DFT results

crystal; space group; system; functional; remark; result
gaseous ScCl; -; name: scandium monochloride; ωB97M-V//ωB97X-D3(BJ); "a ground state's spin is unsure; spin-contaminated"; E_el(S = 1) − E_el(S = 0) 0.09 eV
zincblende BN; -; F interstitial, q = +1, defect density 1×10²⁰ cm⁻³, without phonon-carrier scattering; HSE06 (partly with r²SCAN force constants) + T-matrix and Boltzmann transport; "the same calculation in r2SCAN missed its lab check on dopants that give free carriers; the defect's scattering is probably a little low; from a small supercell, whose images affect the defect strongly"; "lattice contribution to the thermal conductivity at 200 K 889 W/mK; lattice contribution to the thermal conductivity at 400 K 403 W/mK; lattice contribution to the thermal conductivity at 600 K 318 W/mK"
zinc-blende ZnS(110), with one H2S for each top Zn, a third of them split into SH and H; -; "surface S atom (bonded to 2 H and Zn; donating 2 H bonds to S; 0.1 Å below the surface's top heavy atom; one of 4 alike)"; r²SCAN+rVV10; the surface is metastable, as it has a lower form; "shortest S–H bond 1.36 angstrom; longest S–H bond length 1.38 angstrom; r(S-Zn) 2.43 angstrom; r(H···S) of the shortest donated H-bond 2.25 angstrom"
Ni1 Si1; Pnma; Co diffusing by the vacancy mechanism, substitutional on the Si site, paired with a Si vacancy, b < a < c setting; RPBE on r²SCAN geometries; "the same calculation in r2SCAN missed its lab check; an upper bound"; activation energy of diffusion at a fixed vacancy concentration 0.96 eV
3-atom W cluster on the TiN(111) surface terminated with a monolayer of F substituting for the next N layer; -; most favorable lying-down configuration; r²SCAN+rVV10; an idealized termination; "minimum W–W distance within the cluster 2.24 angstrom; d_min(F_surf) 2.21 angstrom; Bader net charge on the supported cluster (positive = electron-deficient) 0.94 e; cluster net spin magnetic moment from Hirshfeld analysis 1.0 μB; adhesion energy from a single-point free-cluster reference at the supported geometry (positive if bound) 1.13 eV"
CO2 adsorbed on Mo(110) already carrying 10.7 CO adsorbates per square nanometre; -; surface cell area 1.12 nm²; rev-vdW-DF2; -; O–C bond length in the adsorbate 1.17 angstrom
amorphous SiO2 with 4.1 OH/nm²; -; "band of the Si-O stretch of O bonded to Hf and Si (mixed with the symmetric Hf-O stretch of O bonded to Hf and Si; motion of the slab's own bonds; the higher in wavenumber of 2 such; one mode per cell) at the reacting site before the step O-H* + (O)2HfCl2* → (O)3HfCl* + HCl (earlier: HfCl4 binds at O-H and loses Cl as HCl, then the grafted group loses Cl as HCl to another O-H), cell area 1.5 nm²"; r²SCAN+rVV10; "such values missed their lab check in r2SCAN+rVV10; one small patch, and a learned potential made the glass"; "harmonic wavenumber 1122 cm^-1; ν̃_harm with H replaced by ²H 1121 cm^-1"
dissociation of NbO(NH2)2 into Nb(NH2)2 and O in the gas phase; -; -; r²SCAN-D4//ωB97X-D3(BJ); not checked against measurements; bond dissociation energy at 0 K 7.91 eV
perovskite CdTiO3; -; stress-free, space group Pna21, pseudocubic axes a ≤ b ≤ c; r²SCAN+rVV10; "this method missed its lab check; the cell is polar, so this may be a frozen ferroelectric's response"; "soft phonon frequency for polarization along a 77 cm^-1; polar soft-mode frequency ω_SM along b 77 cm^-1; frequency of the soft mode polarized along c 103 cm^-1; relative contribution of the soft mode to the lattice dielectric constant along a 0.32; soft-mode fraction of the ionic dielectric constant along b 0.32; Δε_soft/ε_ion along c 0.30"
HfO2 in the orthorhombic Pbcn structure with 6.25% In on the cation sublattice and 1.56% charge-compensating vacancies on the O sublattice; -; cell and ions relaxed to zero stress, single Hf30In2O63 SQS cell; HSE06 on r²SCAN+rVV10 geometries; not checked against measurements; "highest occupied state relative to that of the ferroelectric Pca2_1 phase (anion alignment) -0.35 eV; conduction-band offset relative to the polar Pca21 phase (anion-aligned) -0.62 eV"
formation of the SiOBr⁺/Br⁻ ion pair in electron collisions with free SiOBr2 molecules; -; -; PBE0-D3(BJ)//ωB97X-D3(BJ); not checked against measurements; thermodynamic energy threshold E_thr at 0 K 9.43 eV
dissociation of adsorbed cyclo[CCHCHCHCH] into cyclo[CCCHCHCH]* and H* on Co/Si-terminated CoSi(100); -; -; r²SCAN+rVV10//rev-vdW-DF2; "not checked against measurements; the slab's lower magnetic state isn't used"; reaction energy relative to isolated adsorbed species, without coadsorbate interactions 0.56 eV
Ga1 In1 O4 Zn1; P2/m; P-on-O substitution, with an ordered cation distribution, O site with local environment 3 In + 1 Zn, mean neighbour distance 2.12 Å, net spin moment 0 μB when the charge is +7 and 1 μB when it is +6, in a metastable geometry when it is +7; DD-r²SCAN; "it has rearranged away from the named sites; one charge is never the lowest (negative U); an unsure charge correction"; "generalised configuration coordinate offset ΔQ between the +7 and +6 charge states 9.99 amu^½ Å; ΔR_max between charge states +7 and +6 0.68 angstrom"
the aqueous cleavage of the Si-O bond of Si(OH)2-O in the ring Si(OH)2O(SiH2O) (a cluster model of strained SiO2) by HF2⁻; -; 3 further explicit waters, etchant at 1 mol/L, associative path; LC-ωPBE-D3(BJ)/SMD//B3LYP-D4; this method missed its lab check; "relative Gibbs energy of the pre-reactive complex (25 °C, separated reactants as zero) 12.9 kJ mol⁻¹; relative Gibbs energy of TS1 (Si-F bond forming and H transfer, 25 °C, separated reactants taken as zero) 26.7 kJ mol⁻¹; G_rel of the intermediate (adduct, 25 °C, separated reactants as reference) -28.1 kJ mol⁻¹; Gibbs free energy ΔG at 25 °C of the second transition state, in which the Si–O bond breaks and H is transferred, referenced to infinitely separated reactants -26.5 kJ mol⁻¹; Gibbs free energy of the product complex relative to the separated reactants at 25 °C -94.6 kJ mol⁻¹"
Ba atom inserted into amorphous Al2O3; -; E_F − E_VBM = E_g/2; r2SCAN; "not checked against measurements; a learned potential made the glass"; thermodynamically stable charge state 2 e
amorphous 3:1:2 indium-gallium-zinc oxide; -; "O atom (bonded to 1 In and 2 Zn; 3.45 Å from the defect) at an O vacancy (charge +2; the missing O was bonded to 1 In, 1 Ga and 2 Zn; nearest metals Ga at 1.9 Å, In at 2.4 Å, Zn at 2.4 Å, Zn at 2.9 Å and Zn at 3.0 Å)"; r2SCAN; "not checked against measurements; a learned potential made the glass; includes a lasting rearrangement of the glass; without the cell's charged background, about 0.2 eV higher per unit of positive charge; with the core hole its sign may differ"; "initial-state ΔBE(O 1s) vs. the O mean in the defect-free film -0.56 eV; O 1s binding energy shift in the initial-state approximation, relative to the same atom without the defect -0.11 eV"